Task: estimate the SG4 result for the (110) surface of Ba2Ir3O8 in C2/m (5.6 Å film).
Answer: density of states within about 0.2 eV of the Fermi energy 0.514 states/eV per atom

Q: What does DFT-LDA give for a film with its surfaces parallel to the (100) planes of BaMgIn3 (thickness ≈ 7 Å, Ga substituted for the outermost In)?
A: The density of states within about 0.2 eV of the Fermi energy is 0.598 states/eV per atom.